Calculated properties

Within r²SCAN+rVV10, a (010)-oriented triclinic C20H31N8O11V3Zn2 surface in P1 (half a plane of H termination above N and, on the other side, C termination above O, 3 H (out of 4 H) and N) is found to have an azimuthally averaged mean surface stress (tensile > 0) of 0.3 N/m.
a (311)-oriented cubic Ta8CN7 surface in Fm-3m (half a plane of Ta termination above 4 N, 4 Ta and CN3 and, on the other side, half a plane of Ta termination above CN3, 4 Ta and 4 N) was studied in r²SCAN, where its azimuthally averaged mean surface stress (tensile > 0) equals 2.5 N/m.
Within r²SCAN, a (101)-oriented tetragonal Cu3NbO4 surface in I-42m (half a plane of Cu termination above O) is found to have an azimuthally averaged mean surface stress (tensile > 0) of -0.7 N/m.
Within r²SCAN, a (111)-oriented cubic Ta4CN3 surface in Pm-3m (half a plane of Ta termination above CN3) is found to have an azimuthally averaged mean surface stress (tensile > 0) of 1.2 N/m.
Within r²SCAN, a (110)-oriented cubic perovskite CsYbF3 surface in Pm-3m (CsYbF termination above 2 F and, on the other side, 2 F termination above CsYbF) is found to have an azimuthally averaged mean surface stress (tensile > 0) of 0.9 N/m.
Within r²SCAN+rVV10, the (011) surface of Li(O2)4 in P2/m (ending in O over O, O and Li and, on the other side, ending in O over O, O, O, O and Li) is found to have an azimuthally averaged mean surface stress (tensile > 0) of 0.1 N/m.
Within r²SCAN, a (331)-oriented cubic Ca2Ta2O6F surface in Fd-3m (O termination above F and, on the other side, 2 O termination above O) is found to have an azimuthally averaged mean surface stress (tensile > 0) of 1.6 N/m.
a (1114)-oriented tetragonal La3Ni4P4O2 surface in I4/mmm (Ni2P (out of LaNi2P) termination above P, La (out of LaO2), Ni2P (out of LaNi2P) and P and, on the other side, La (out of LaNi2P) termination above 2 O (out of LaO2), LaNi2P, P, La (out of LaNi2P) and LaO2) was studied in r²SCAN, where its azimuthally averaged mean surface stress (tensile > 0) equals 0.3 N/m.